First-principles data

BiCl5CsCu (space group C2/c, No. 15)
functional: r2SCAN+rVV10
magnitude of CQ(Bi): 177 MHz
frequency of the uppermost Bi NQR line: 29.4 MHz
electric field gradient Vzz at Cu: -0.60 ×10²¹ V/m²
Cu-site field-gradient asymmetry parameter: 0.04
magnitude of CQ(Cu): 3.20 MHz
frequency of the uppermost Cu NQR line: 1.60 MHz

O6PdSr2Ti (space group I4/m, No. 87)
functional: r2SCAN meta-GGA
magnitude of CQ(Ti): 4.59 MHz
frequency of the uppermost Ti NQR line: 0.984 MHz